Crystal & Symmetry & Functional & Result \\
\hline
Pd4Zn5Al & No. 12 & r2SCAN & nearest-neighbour Pd–Al distance 2.59 angstrom; nearest-neighbour Pd–Zn distance 2.59 angstrom; dNN(Zn–Zn) 2.63 angstrom \\
C4H12N10O8 & No. 2 & r2SCAN+rVV10 & nearest-neighbour H–O distance 0.97 angstrom; nearest-neighbour H–N distance 1.02 angstrom; nearest-neighbour O–N distance 1.22 angstrom; nearest-neighbour C–N distance 1.33 angstrom; dNN(N–N) 1.33 angstrom \\
Sr2AgAu4Al3 & No. 115 & r2SCAN & nearest-neighbour Au–Al distance 2.54 angstrom; nearest-neighbour Ag–Au distance 2.74 angstrom; nearest-neighbour Sr–Au distance 3.38 angstrom \\
Ti2MnIr2AgGa2 & No. 115 & r2SCAN & nearest-neighbour Ir–Ga distance 2.66 angstrom; nearest-neighbour Mn–Ga distance 2.66 angstrom; nearest-neighbour Ti–Ir distance 2.66 angstrom; nearest-neighbour Ti–Mn distance 2.66 angstrom; nearest-neighbour Ag–Ga distance 2.69 angstrom \\
Pu4PS3 & No. 139 & r2SCAN & nearest-neighbour Pu–P distance 2.83 angstrom; nearest-neighbour Pu–S distance 2.84 angstrom \\
Mg4Ag5Bi & No. 123 & r2SCAN & nearest-neighbour Mg–Ag distance 2.84 angstrom; nearest-neighbour Ag–Bi distance 3.23 angstrom \\
CaGa6Al2 & No. 71 & r2SCAN & dNN(Ga–Ga) 2.57 angstrom; nearest-neighbour Ga–Al distance 2.65 angstrom; nearest-neighbour Ca–Ga distance 3.07 angstrom \\
ZrTi2InN & P4/mmm & r2SCAN & nearest-neighbour Ti–N distance 2.09 angstrom; nearest-neighbour Zr–N distance 2.30 angstrom; nearest-neighbour Zr–In distance 2.95 angstrom \\